Calculated properties

At the DFT (PBEsol) level, orthorhombic Ti6MoCo5 (#71) shows a bulk elastic modulus of 186 GPa. At the mTASK level, the tetragonal GaAl2BN4(100) surface (#82) (4.2 Å slab) shows an ionization potential (IP) of 5.11 eV. At the PET-MAD-S 1.6 (machine-learned potential) level, Cu4Pd2AuSn (Amm2) shows an enthalpy of formation of -0.13 eV per atom. According to DFT (PBEsol), HfTiNiSi2 (I-4m2) has a bulk elastic modulus of 157 GPa. At the optPBE-vdW level, Ge incorporated on the Al sublattice (Ge_Al) (site 3 of 3) in rhombohedral Au8Al3 (#167) (1 of 12 replaced) shows a N(E) within ~0.4 eV of E_F of 0.221 states/eV per atom. At the hybrid DFT (HSE06) level, a neutral O vacancy (site 2 of 2) in ScVO3 (Pnma) (40-atom cell, from the pure elements) (remark: doubtful: it includes the strain energy of another functional's geometry) shows a formation energy of 5.81 eV. According to DFT (r2SCAN), the orthorhombic WPt3(100) surface (#59) (9.1 Å slab) has a ⟨d_NN⟩ of 2.666 angstrom, a vertical distance between the film's topmost and bottommost nuclei of 6.891 angstrom and a shortest interatomic distance of 2.607 angstrom. According to DFT (PBEsol), a neutral Ni-on-Mn antisite defect (Ni_Mn) in rhombohedral Ca3MnNiO6 (#167) (supercell size: 44 atoms) (remark: not the ground state) has a net μ_spin per cell of 17 μB and a largest local magnetic moment (spin contribution) of 2.414 μB. According to DFT (r2SCAN), the orthorhombic MgSn2Sb2(100) surface (#36) (4.7 Å slab) has a ⟨d_NN⟩ of 2.851 angstrom, a vertical distance between the film's topmost and bottommost nuclei of 2.484 angstrom and a shortest interatomic distance of 2.773 angstrom. At the DFT (r2SCAN) level, the monoclinic Ga4P3Sb(010) surface (#8) (5.9 Å slab) shows a surface formation energy of 0.77 J/m^2. According to TM, the D019 WIr3(10-10) surface (19.0 Å slab) (remark: doubtful) has a N(E) within ~0.2 eV of E_F of 0.655 states/eV per atom. According to DFT-LDA, cubic Cu3AlTe4 (#215) has a N(E) within ~0.4 eV of E_F of 0.509 states/eV per atom.